Computed values

When MgTiO3 (Cmcm) is calculated with DFT-LDA, the hole effective mass mh* harmonically averaged over directions is 0.745 m₀.
When IrLiRb₂Br₆ (P3̄m1, trigonal) is calculated with r2SCAN meta-GGA (remark: doubtful), the hole effective mass mh* harmonically averaged over directions is 2.162 m₀.
When TaLaCa₂O₆ (C2/m, monoclinic) is calculated with r2SCAN meta-GGA, the hole effective mass mh* harmonically averaged over directions is 2.275 m₀.
We ran r2SCAN meta-GGA on Li6AgAuO2 (P-6m2) and found that its hole effective mass mh* harmonically averaged over directions is 0.147 m₀.
When Mn₂Mg₂SeTe₃ (P4̄m2, tetragonal) is calculated with r2SCAN meta-GGA (remark: not the ground state), the hole effective mass mh* harmonically averaged over directions is 0.660 m₀ and the maximum spin magnetic moment on a single atom is 4.544 μB.
When AlZn₂AgS₂O₂ (Fmm2, orthorhombic) is calculated with LMBJ (remark: doubtful), the hole effective mass mh* harmonically averaged over directions is 0.865 m₀.
We ran AM05 on Na2Ga2TeSe3 (C2) and found that its hole effective mass mh* harmonically averaged over directions is 0.462 m₀.
When Zr₂Hf₃SSe₉ (P3m1, trigonal) is calculated with rVV10, the hole effective mass mh* harmonically averaged over directions is 0.309 m₀, the Voigt–Reuss–Hill shear modulus is 23.15 GPa, the E_VRH is 57.24 GPa, the elastic stiffness c11 is 112.3 GPa and the elastic stiffness c12 is 24.19 GPa.
When AgCuTlCsBr₃Cl (P1, triclinic) is calculated with r2SCAN meta-GGA, the hole effective mass mh* harmonically averaged over directions is 1.674 m₀, the highest phonon frequency at q = 0 for the cell used in the calculation is 370.0 1/cm and the ΔH_mix relative to CsTlCu₂Br₃Cl (P1) and CsTlAg₂Br₃Cl (P1) is -5.634 meV/atom.
When Al₂Ca₃Te₆ (R3, rhombohedral) is calculated with r2SCAN+D4, the hole effective mass mh* harmonically averaged over directions is 1.225 m₀.
When Cd4SbAs3Br4 (Cm) is calculated with HSE06+D3(BJ) (remark: doubtful: it relaxed to a cell whose proportions differ from the given one's by over 8%), the hole effective mass mh* harmonically averaged over directions is 0.913 m₀.
When HfTiSi2S8 (I-4m2) is calculated with TASK, the hole effective mass mh* harmonically averaged over directions is 0.967 m₀.
When TaAu₃Se₂Te₂ (Cmm2, orthorhombic) is calculated with DFT (PBEsol), the hole effective mass mh* harmonically averaged over directions is 0.299 m₀, the Voigt–Reuss–Hill shear modulus is 17.71 GPa, the E_VRH is 45.13 GPa, the Poisson's ratio (Voigt–Reuss–Hill average) is 0.274 and the polycrystalline P-wave velocity is 2.564 km/s.
When Zn₅S₂Se₂Te (Imm2, orthorhombic) is calculated with DFT (PBEsol) (remark: doubtful), the hole effective mass mh* harmonically averaged over directions is 0.277 m₀.
When NaBSiS₄ (I4̄, tetragonal) is calculated with DFT (PBEsol), the hole effective mass mh* harmonically averaged over directions is 0.701 m₀, the Voigt–Reuss–Hill shear modulus is 17.87 GPa, the E_VRH is 47.18 GPa, the elastic stiffness c11 is 81.85 GPa and the elastic stiffness c12 is 25.14 GPa.
When Ca2OBrI (C2/m) is calculated with r2SCAN meta-GGA, the hole effective mass mh* harmonically averaged over directions is 0.892 m₀.
We ran DFT (PBEsol) on K2TiF4Cl2 (C2/m) (remark: doubtful) and found that its hole effective mass mh* harmonically averaged over directions is 5.521 m₀.
When half-Heusler HfCoBi (F-43m) is calculated with LDA (VWN), the hole effective mass mh* harmonically averaged over directions is 0.374 m₀.
When Pb₂Zn₂SeS₃ (Pm, monoclinic) is calculated with r2SCAN meta-GGA, the hole effective mass mh* harmonically averaged over directions is 0.741 m₀.
When Al₄ZnCdO₈ (R3m, rhombohedral) is calculated with r2SCAN+rVV10 (remark: doubtful), the hole effective mass mh* harmonically averaged over directions is 2.072 m₀.
We ran DFT (PBEsol) on Zn₂CdSeTeS (Cm, monoclinic) and found that its hole effective mass mh* harmonically averaged over directions is 0.239 m₀, its Voigt–Reuss–Hill shear modulus is 22.29 GPa, its E_VRH is 59.16 GPa, its Poisson's ratio (Voigt–Reuss–Hill average) is 0.327 and its polycrystalline P-wave velocity is 4.017 km/s.
We ran r2SCAN meta-GGA on Al₄InAsSb₄ (R3m, rhombohedral) and found that its hole effective mass mh* harmonically averaged over directions is 0.179 m₀.
When Ag₂BaSiS₃Se (P1, triclinic) is calculated with revTPSS, the hole effective mass mh* harmonically averaged over directions is 0.421 m₀.
When Li2InAlSe4 (I-4) is calculated with DFT (PBEsol), the hole effective mass mh* harmonically averaged over directions is 0.579 m₀, the Voigt–Reuss–Hill shear modulus is 15.04 GPa, the E_VRH is 39.62 GPa, the elastic stiffness c11 is 48.23 GPa and the elastic stiffness c12 is 25.86 GPa.